Task: estimate the DFT (PBEsol) result for the point defect Ga_Au⁰ in LaAuGa2 (R-3m, no. 166) (simulation box of 32 atoms).
Answer: density of states within about 0.4 eV of the Fermi level 0.467 states/eV per atom

Task: estimate the DFT (PBEsol) result for Ti4CrWGa4 (P4/m, no. 83).
Answer: density of states within about 0.4 eV of the Fermi level 0.670 states/eV per atom, spin polarisation near the Fermi level -18.61 %, largest spin moment on one atom 2.428 μB and energy of mixing from Ti2CrGa2 and Ti2WGa2 in the P4/mbm structure -14.51 meV/atom